Simulation summary

* Li2TaNbO6 (space group R-3), +1% uniaxial strain along [11-20]: HSE06@PBE calculated band gap 4.80 eV
* In2GaAlS6 (space group Cm, No. 8): HSE06@PBE calculated band gap 1.97 eV
* BeCd4Se2Te3 (space group Cm), +2% uniaxial strain along [001], other dimensions held: PBEsol+D3(BJ) calculated band gap 0.46 eV
* Fe<sub>2</sub>Ni<sub>3</sub>Pd<sub>2</sub>Ru (space group #25): PBE calculated band gap 0.00 eV